DFT results

At the PET-OMAD-S (machine-learned potential) level, the (110) surface plane of ordered HgS0.5Se0.5 [I-42d] (thickness t = 6.4 Å) shows an E_surf of 0.2 J m⁻².

According to SevenNet-0 (machine-learned potential), the (010) surface plane of Ta3V2Mo3 [Immm] (thickness t = 4.5 Å) has an E_surf of 2.4 J m⁻².

At the r2SCAN+D3(BJ) level, the (100) surface plane of BaLaNO [Pca21] (thickness t = 11.1 Å) shows an E_surf of 0.8 J m⁻².

At the DFT-LDA level, the (11-20) surface plane of ordered MgSe0.5Te0.5 [P3m1] (thickness t = 13.2 Å) (remark: doubtful: it includes the strain energy of another functional's geometry) shows an E_surf of 0.4 J m⁻².

According to HSEsol+SOC, the (110) surface plane of WIr2Ga [P4/mmm] (thickness t = 4.0 Å) (remark: doubtful: it includes the strain energy of another functional's geometry) has an E_surf of 3.0 J m⁻².

According to HSE06 hybrid DFT, the (010) surface plane of MnCr2TaO8 [Cmmm] (thickness t = 9.6 Å) (remark: not the ground state; doubtful: it includes the strain energy of another functional's geometry) has an E_surf of 0.8 J m⁻².

According to BEEF-vdW, the (001) surface plane of LaAlGe2 [Cmcm] (thickness t = 4.7 Å) (remark: doubtful: it includes the strain energy of another functional's geometry) has an E_surf of 0.6 J m⁻².

According to GGA-PBEsol, the (100) surface plane of Ag5Se2S [Imm2] (thickness t = 10.9 Å) (remark: doubtful: the cells may differ in a second way, such as a distortion that only some of them made, so their differences needn't come from the stated change) has an E_surf of 0.3 J m⁻².

At the HSE06 hybrid DFT level, the (010) surface plane of Ag2HgSnS3Te [Cm] (thickness t = 12.3 Å) shows an E_surf of 0.2 J m⁻².

At the r2SCAN meta-GGA level, the (11-20) surface of Sc2AsSb [R-3m] (7.9 Å film) shows an E_surf of 1.2 J m⁻².

At the r2SCAN meta-GGA level, the (100) surface of LaCuS2 [Pnma] (21.5 Å film) shows an E_surf of 0.5 J m⁻².

According to MACE-MPA-0 (machine-learned potential), the (100) surface plane of CuInSn [P4/nmm] (thickness t = 4.5 Å) has an E_surf of 0.5 J m⁻².

According to vdW-DF3-opt2, the (101) surface plane of AgBiF4 [P4/mmm] (thickness t = 13.0 Å) (remark: doubtful: it includes the strain energy of another functional's geometry) has an E_surf of 0.4 J m⁻².

According to PET-OMat-S (machine-learned potential), the (001) surface plane of scheelite-type ErVO4 (thickness t = 11.0 Å) has an E_surf of 0.6 J m⁻².

At the PET-MAD-S 1.6 (machine-learned potential) level, the (10-10) surface of Sc6RuGe2 [P-62m] (6.2 Å film) shows an E_surf of 1.3 J m⁻².

At the HSE06 hybrid DFT level, the (010) surface plane of MgSc6Cu5 [Cmmm] (thickness t = 6.9 Å) (remark: doubtful: it includes the strain energy of another functional's geometry) shows an E_surf of 1.3 J m⁻².